r²SCAN+rVV10 gives a free-standing (001) film of 6 cation layers cut from tetragonal (P42/nmc) ZrO2 (indexed on a 3.6 × 3.6 × 5.2 Å cell, with 1 × (O replaced by 2 Cl) on each face per 26 Å² cell) (remark: not checked against measurements; the bare film is only metastable; it may have no barrier to the lower form; only metastable) a reaction energy relative to the bare film per O replaced by 2 Cl, consuming HCl and releasing H2O (negative if favorable) of -0.510 eV and an ionisation energy minus that of the adsorbate-free film (taken from the bulk valence band edge, mean of both sides) of 1.30 eV. LDA on r²SCAN+rVV10 geometries gives an unsupported (001) nanosheet comprising 6 cationic layers of t-HfO2 (P42/nmc) (indexed on a 3.6 × 3.6 × 5.2 Å cell, with 2 NH3 taken up on each face per 25 Å² cell) (remark: not checked against measurements; the bare film is only metastable; it may have no barrier to the lower form; only metastable) a reaction energy per NH3 taken up by the bare film (negative if exothermic) of -1.232 eV. LDA on r²SCAN+rVV10 geometries predicts that a freestanding Hf0.5Zr0.5O2 membrane with (001) faces and 6 cation layers, derived from the antipolar orthorhombic Pbca polymorph (indexed on a 10.0 × 5.2 × 5.1 Å cell, Hf and Zr in alternate planes, with 2 × (O replaced by NH) on each face per 53 Å² cell) (remark: not checked against measurements; the bare film is only metastable) has a substitution energy relative to the clean slab, per O replaced by NH, with NH3 as reactant and H2O as by-product (negative if exothermic) of 0.946 eV.